Calculated properties

surface reaction HCOOH(ad) → HCOO(ad) + H(ad) on ethylbenzene-modified Mo(110) (1.7 molecules nm⁻²), 1.75 nm² cell, PhEt: ethylbenzene / harmonic transition-state theory on optB88-vdW//rev-vdW-DF2 (remark: the same calculation in rev-vdW-DF2 missed its lab check on clean surfaces' barriers; the search may have missed a lower arrangement of the layer; any barrier to entering the layer is left out) / log10 of the probability of reaction per impinging gas molecule at 300 °C, provided the layer does not block it 0.0
reaction Ru(EtCp)(dmpd)* → Ru(cyclo[C(CHCH3)CHCHCHCH])(dmpd)* + H* on Ru(0001) precovered with 7.5 O per nm², 1.59 nm² cell, dmpd: 2,4-dimethylpentadienyl / harmonic transition-state theory on r2SCAN+rVV10//rev-vdW-DF2 (remark: the same calculation in rev-vdW-DF2 missed its lab check on clean surfaces' barriers; the barrier may be too high, as the path starts above the reactants' lowest state; any barrier to entering the layer is left out; may be too fast, as any rise to the separated fragments isn't counted) / log10 of the probability of reaction per impinging gas molecule at 300 °C, provided the layer does not block it 0.0